According to r2SCAN+rVV10, monoclinic Cr1 Hf2 Na2 Te6 (C2/m) has a NN Cr–Te separation of 2.80 Å, a NN Hf–Te separation of 2.86 Å and a NN Na–Te separation of 3.16 Å.

At the DFT (r2SCAN) level, Li5AgS3 (C2/c) shows a NN Li–S separation of 2.44 Å and a NN Ag–S separation of 2.55 Å.

At the r2SCAN+rVV10 level, Cs2TaI4Cl2 (C2/m) shows a NN Ta–Cl separation of 2.35 Å, a NN Ta–I separation of 2.83 Å and a NN Cs–Cl separation of 3.63 Å.

According to DFT (r2SCAN), Ni2PtGe (I4/mcm) has a NN Ni–Ge separation of 2.41 Å and a NN Pt–Ge separation of 2.60 Å.

At the DFT (r2SCAN) level, tetragonal Cu2 Mn1 S4 Zr1 (I-42m) shows a NN Cu–S separation of 2.31 Å, a NN Mn–S separation of 2.40 Å and a NN Zr–S separation of 2.43 Å.

At the DFT (r2SCAN) level, tetragonal Fe1 Pt9 Zr2 (P4/mmm) shows a NN Fe–Pt separation of 2.76 Å, a first-neighbor distance r(Pt–Pt) of 2.76 Å and a NN Zr–Pt separation of 2.81 Å.

According to DFT (r2SCAN), tetragonal Ag1 In1 Y2 (P4/mmm) has a NN Y–Ag separation of 3.21 Å and a NN Y–In separation of 3.21 Å.

According to r2SCAN+U, orthorhombic Mn2 O8 Pa1 Ta1 (Imm2) has a NN Mn–O separation of 1.82 Å, a NN Ta–O separation of 2.02 Å and a NN Pa–O separation of 2.12 Å.

At the r2SCAN+rVV10 level, monoclinic Ba1 S4 W1 (P21/c) shows a NN W–S separation of 2.18 Å and a NN Ba–S separation of 3.15 Å.

At the r2SCAN+rVV10 level, monoclinic P2 Ra2 S6 (P21/c) shows a NN P–S separation of 2.02 Å and a NN Ra–S separation of 3.34 Å.

According to DFT (r2SCAN), cubic Co1 In1 La3 (Pm-3m) has a NN La–Co separation of 2.65 Å and a NN La–In separation of 3.75 Å.

At the DFT (r2SCAN) level, Ni5Rh6Ga (Immm) shows a NN Ni–Rh separation of 2.52 Å and a NN Rh–Ga separation of 2.60 Å.

At the DFT (r2SCAN) level, YZrSi2 (Amm2) shows a first-neighbor distance r(Si–Si) of 2.48 Å, a NN Zr–Si separation of 2.82 Å and a NN Y–Si separation of 2.83 Å.

According to DFT (r2SCAN), triclinic Ag1 Ba1 O8 W2 (P-1) has a NN W–O separation of 1.75 Å, a NN Ag–O separation of 2.09 Å and a NN Ba–O separation of 2.63 Å.

According to DFT (r2SCAN), monoclinic As4 Hf1 Sc2 Y1 (P2/m) has a NN Sc–As separation of 2.71 Å, a NN Hf–As separation of 2.75 Å and a NN Y–As separation of 2.82 Å.

At the DFT (r2SCAN) level, orthorhombic thallium(I) borohydride (Imm2) shows a NN B–H separation of 1.23 Å and a NN Tl–H separation of 2.65 Å.

At the r2SCAN+rVV10 level, monoclinic Br1 Cl6 H1 Ru1 (C2) shows a NN H–Cl separation of 1.57 Å, a NN Ru–Cl separation of 2.25 Å and a NN Br–Cl separation of 2.39 Å.

According to DFT (r2SCAN), monoclinic Ba2 Ca3 Sn4 (P21/c) has a first-neighbor distance r(Sn–Sn) of 2.91 Å, a NN Ca–Sn separation of 3.27 Å and a NN Ba–Sn separation of 3.54 Å.

According to DFT (r2SCAN), rhombohedral Rh1 Sc2 Zn16 (R3m) has a first-neighbor distance r(Zn–Zn) of 2.49 Å, a NN Rh–Zn separation of 2.60 Å, a NN Sc–Rh separation of 2.86 Å and a NN Sc–Zn separation of 2.99 Å.

At the DFT (r2SCAN) level, tetragonal Al1 Au2 Ti3 (P4/mmm) shows a NN Ti–Al separation of 2.84 Å and a NN Ti–Au separation of 2.86 Å.

At the r2SCAN+rVV10 level, Tl6I5Cl (C2/m) shows a NN Tl–Cl separation of 3.20 Å and a NN Tl–I separation of 3.43 Å.

At the r2SCAN+rVV10 level, BaMgSb2 (P4/nmm) shows a NN Mg–Sb separation of 2.87 Å, a first-neighbor distance r(Sb–Sb) of 3.21 Å and a NN Ba–Sb separation of 3.58 Å.

According to r2SCAN+rVV10, triclinic C31H41ClCuN5O (P1) has a NN H–Cl separation of 2.22 Å.

At the DFT (r2SCAN) level, orthorhombic As1 Rh1 Te1 (Pca21) shows a NN Rh–As separation of 2.49 Å and a NN As–Te separation of 2.62 Å.